Calculated properties

Calculations on Sc2O3 (R-3c) with DFT-r2SCAN yield a clamped-ion dielectric permittivity ε(∞) of 4.39, a frequency of the lowest Γ-point optical mode of 209 1/cm, a highest zone-centre phonon wavenumber with the longitudinal-optical (LO) correction of 729 1/cm and a mean polar phonon frequency of 326 1/cm. In experiments on Sc2O3 (Ia-3), the electronic permittivity is 4 (from n squared).

Calculations on B8 BaO with DFT-r2SCAN yield a high-frequency dielectric constant ε_∞ (r2SCAN) of 4.03. Measurements on BaO (Fm-3m) find an electronic permittivity of 4 (298 K).

With r²SCAN+rVV10 with independent particles and r²SCAN+rVV10's gap, we obtain for K4HgAs2 (R-3m, rhombohedral) an electronic contribution to the relative permittivity at the independent-particle level of 5.98 and a spread in the absorption edge across light polarizations of 0.13 eV.

With r²SCAN+rVV10, we obtain for Li3VS4 (I-42m, tetragonal) a D_calc of 2.05 g/cm³, an energy above the convex hull of competing phases of 29 meV per atom and a cohesive energy per atom of 3.99 eV/atom.

With r²SCAN+rVV10, we obtain for NaSr2Ni3N3 (Pmmm, orthorhombic) a calculated band gap of 0.00 eV.

Calculations on Li4CuCl5 (I4/mmm, tetragonal) with DFT-HSE06 yield a calculated band gap of 3.47 eV.

Calculations on Rh3InPbSe2 (R-3m, rhombohedral) with isotropic Eliashberg theory in PBEsol yield an isotropic Eliashberg T_c of 0.0 K.

With r²SCAN+rVV10, we obtain for NaGeP (P63mc) a low-frequency dielectric constant of 12.7.